DFT results

[DFT (PBE)] Rb2TeCl3Br3 in R3m, no. 160: formation energy = -1.37 eV/atom